Simulation summary

r2SCAN on r2SCAN+rVV10 geometries predicts that the reaction Si-O + NH3 → Si-NH2 + H-O of one molecule with one Si-O bond in amorphous Si4O5N2 network (at one 1.62 Å bond picked as typical, with the attacked Si bonded to 3 O and 1 N, and the leaving O to 2 Si at an angle of 124° to the bond) (remark: barely checked against measurements; a learned potential made the glass; probably about 0.2 eV too low, to judge by coupled cluster on molecules; the attacked bond doesn't fully break) has an energy of the activated complex relative to the free gas and the bare glass of 2.50 eV and an energy barrier relative to the most stable pre-reaction complex at the bond of 2.52 eV.
rev-vdW-DF2 predicts that the reaction cod* → cyclo[CH2CH2CHCHCH2CHCHCH]* + H* on Al-terminated θ-CuAl2(001) (cod: 1,5-cyclooctadiene) has a C-H bond length in the transition state (breaking bond) of 1.57 Å, a ν‡ (magnitude of the imaginary frequency, fixed slab) of 682 cm⁻¹, a Q_ads^TS (Bader, net) of -2.20 e and a ZPE(TS) − ZPE(reactant state) of -0.21 eV.
PBEsol predicts that S phase (Al2CuMg) (remark: not checked against measurements) has an electron-phonon coupling constant λ of 0.238, an electron–phonon transport coupling parameter λtr for current along a of 0.225, a transport electron-phonon coupling constant λtr along b of 0.228, a c-axis transport electron–phonon coupling constant of 0.216 and a logarithmically averaged phonon energy ħω_log of 23.7 meV.
PBEsol on rescaled r2SCAN geometries gives cleavage on the (010) plane of HfSi2 (space group Cmcm) (C49 structure, axes c < a < b, cut between atomic planes 1.55 Å apart, with Si outermost on both sides) (remark: not checked against measurements) a relaxed W_sep (1×1 cell, total for the two surfaces) of 3.82 J/m², a sum of the unrelaxed surface energies of the two cleavage faces (γ1 + γ2) of 3.98 J/m² and a peak cohesive stress in unrelaxed cleavage, approximated by the stress at r2SCAN's peak-stress opening of 29.3 GPa.
HSE06 gives a N-on-Sb substitution (N_{Sb}) in zinc blende GaSb (remark: a lower state may be missing) a highest stable charge q of 0.00 e.
r2SCAN+rVV10 predicts that a surface O atom (bonded to Ga and In, and to In of the adsorbate; 0.5 Å below the adsorbate-free surface's top heavy atom) beside the adsorbed product of the step O-In(acac)2* + H2O → O-In(OH)(acac)* + Hacac (earlier: In(acac)3 binds at O-H and loses acac as Hacac) on a-InGaZnO4 (6.9 OH/nm²) (coverage 0.86 per nm²) (remark: one small patch, and a learned potential made the glass; the surface is metastable, as it has a lower form; the product may have lower forms) has a d_O-Ga of 1.89 Å, a d_O-In of 2.05 Å and an O–In(ads) bond length of 2.09 Å.
ωB97X-D3(BJ) gives the gas-phase allyl/hydride exchange Ni(C3H5)Cp + BH3 → Ni(H)Cp + BH2CH2CHCH2 an entropy of reaction at 298 K and 1 bar of 61.3 J/(mol K) and a zero-point vibrational energy contribution to the heat of reaction of -0.3 kJ/mol.
PBEsol on rescaled r2SCAN geometries predicts that an unsupported 0.67-nm-thick nanosheet with (110) faces, made of Mo (space group Im-3m) (3 atomic layers, 300 K, current along [1-1-1]) (remark: not checked against measurements) has a G_ball/W (ΔEF = -0.2 eV) of 15.4 G₀/nm, a G_ball/W (ΔEF = -0.1 eV) of 14.6 G₀/nm, a G_ball/W (ΔEF = +0.1 eV) of 14.5 G₀/nm and a G_ball/W (ΔEF = +0.2 eV) of 14.9 G₀/nm.